AuCu2O4Pd (space group Pnnm)
functional: r2SCAN
energy of formation: -0.5 eV/atom

Co3SeS (space group R3)
functional: r2SCAN
energy of formation: -0.1 eV/atom

silver bifluoride (space group P-6m2)
functional: r2SCAN
energy of formation: -1.4 eV/atom

MnNb17O18 (space group Pmmm)
functional: r2SCAN
energy of formation: -2.2 eV/atom

AuCu3Te2 (space group I4_132)
functional: r²SCAN+rVV10
energy of formation: 0.1 eV/atom

alpha-indium(I) chloride
functional: r²SCAN+rVV10
energy of formation: -1.0 eV/atom
expt.: formation enthalpy -186 kJ/mol (cubic)

O3Ti7 (space group P6_3)
functional: PBEsol
energy of formation: -1.8 eV/atom

M'-gadolinium tantalate
functional: HSE06
energy of formation: -3.3 eV/atom

B2Ge4Ni9 (space group I-42m)
functional: r2SCAN
energy of formation: -0.3 eV/atom

BaSc4GeN3 (space group Cmcm)
functional: r2SCAN
energy of formation: -1.6 eV/atom

Mg3Mn(BF4)8 (space group C2/m)
functional: r²SCAN+rVV10
energy of formation: -3.2 eV/atom

α-sodium aluminate
functional: HSE06
energy of formation: -2.6 eV/atom
expt.: NaAlO2 (Pna21): formation enthalpy -1135.1 kJ/mol, or -2.9411 eV/atom (298 K)